Simulation summary

Formula & Space group & Functional & Remark & Mixing energy relative to Cd₃ZnO₄ and Mg₃ZnO₄ in the Cmmm structure [meV/atom] \\
\hline
MgCd₂ZnO₄ & Cmmm & r2SCAN & doubtful: it includes the strain energy of another functional's geometry & 92.54 \\